[r2SCAN] Ti substituting for Ni at the Σ5 (310)[001] symmetric tilt grain boundary in fluorite NiSi2, Ni substitutional site, 2.2 Å off the boundary plane, 1 solute/0.92 nm² (remark: not checked against measurements): segregation energy from its most stable form, off the lattice sites beside an empty Ni site, in bulk NiSi2 (negative if bound) = -0.20 eV